According to PET-MAD-S 1.6 (machine-learned potential), WMo6C7 (P-6m2) has a bulk modulus of 291 GPa.
At the PBE level, TaWMo2Si8 (Cmm2) shows a density of states within about 0.4 eV of the Fermi level of 0.237 states/eV per atom.